[r2SCAN] C (space group Fd-3m, cubic), interstitial manganese: Bader charge of the Mn atom (defect charge +1) = 0.98 e, Bader charge of the Mn atom (defect charge 0) = 0.96 e, Bader charge of the Mn atom (defect charge -1) = 0.92 e, Bader charge of the Mn atom (defect charge -2) = 0.85 e
[r2SCAN-D4/SMD//B3LYP-D4] the aqueous cleavage of the Ge-Si bond of GeH2(SiH3)-SiH3 (a cluster model of SiGe) by HO2⁻ (keeping its O-O bond), 3 further explicit waters, etchant at 1 mol/L, direct path with no adduct (remark: this method missed its lab check; the change with temperature is unreliable; rough, as its top isn't a saddle; ωB97M-V's barriers for Ge and SiGe are far above those from measured etch rates): log10 of the Eyring rate per bond in s⁻¹ (80 °C, 1 mol/L of etchant) = -6.8
[LDA] wurtzite GaN with Ca on 8.33% of the cation sites and Zr on 8.33% of the cation sites, stress-free, one quasi-random Ga40Ca4Zr4N48 cell (remark: not checked against measurements): electromechanical coupling kt² = 4.1 %
[DD-PBE0 on HSE06 geometries] sinoite (Si2N2O), copper-for-silicon substitution, charge 0, spin 3/2, about C1 symmetry, nucleus: Si with 1 O at 1.61 Å and 3 N at 1.70 to 1.75 Å, 3.11 Å from the atom with the most spin (remark: the isotropic part lacks core polarization): isotropic ²⁹Si hyperfine coupling a = 10.8 MHz, axial ²⁹Si hyperfine coupling b (A∥ = a + 2b) = -0.31 MHz
[a collision-limit estimate on CCSD(T)//PBE0-D3(BJ)] the gas-phase reaction Bi(SiMe3)3 → Bi(SiMe3)2 + SiMe3 (remark: not checked against measurements): log10 of an upper bound on the high-pressure rate constant in s⁻¹ (200 °C) = -6.1, log10 of an upper bound on the high-pressure rate constant in s⁻¹ (300 °C) = -1.4, log10 of an upper bound on the high-pressure rate constant in s⁻¹ (400 °C) = 1.8
[ωB97M-V//r2SCAN+rVV10] (100) facet of HfF4, reaction HfI* + 3 F* → Hf vacancy + HfF3I(g) at a top Hf atom (originally bonded to 6 F), 1.52 nm² surface cell (remark: not checked against measurements): desorption energy of the etch product = 3.62 eV
[r2SCAN] NiAl (space group Pm-3m), slip by [001] on (100): slip vector length = 2.864 Å
[RPBE on r2SCAN geometries] Ru on Cu's site in amorphous Cu50Ta50, mean over sites (remark: not checked against measurements; a learned potential made the glass; only 2 sites gave a value; sites were chosen for an easy hop of the host's atom): binding energy to a neighbouring Cu vacancy (positive if they attract) = 0.02 eV, barrier to hop into a neighbouring Cu vacancy = 0.68 eV
[HSE06] GaN, aluminum-for-gallium substitution next to a missing gallium atom, charge -2, spin 1/2, about C1 symmetry, nucleus: Ga with 4 N at 1.94 to 1.96 Å, 4.74 Å from the atom with the most spin: quadrupole coupling eQVzz/h of ⁶⁹Ga = 3.07 MHz, field-gradient asymmetry η = 0.72, net spin on the atom (in its Voronoi cell) = 0.003 electrons, net p spin on the atom (in its PAW sphere) = 0.002 electrons, net d spin on the atom (in its PAW sphere) = 0.001 electrons
[rev-vdW-DF2] an adlayer of BH on Ir(111), 1.03 nm² cell: work function (1.0 per nm²) = 5.76 eV, mean Bader charge per adsorbate (1.0 per nm²) = 0.30 e, work function (3.9 per nm²) = 5.79 eV, mean Bader charge per adsorbate (3.9 per nm²) = 0.32 e, work function (7.8 per nm²) = 5.78 eV, mean Bader charge per adsorbate (7.8 per nm²) = 0.34 e
[rev-vdW-DF2//r2SCAN+rVV10] amorphous Ta2O5 film surface with an areal OH density of 4.7/nm², reaction O-H* + RuO4 → O-RuO3(OH)*, 1.27 nm² supercell (remark: not checked against measurements; one patch of a glass that a learned potential made; the slab has a lower form): reaction energy (from the separated reactants to the adsorbed products) = 0.50 eV
[harmonic transition-state theory on r2SCAN+rVV10//rev-vdW-DF2] elementary step CCHCHCC* + * → CCHCHC* + C* on Ru(0001) (remark: the same calculation in rev-vdW-DF2 missed its lab check on barriers): log10 of the forward rate constant in s⁻¹ (200 °C) = 1.3, log10 of the forward rate constant in s⁻¹ (300 °C) = 3.3, log10 of the forward rate constant in s⁻¹ (400 °C) = 4.7, log10 of the backward rate constant in s⁻¹ (300 °C, per site at unit coverages) = -2.8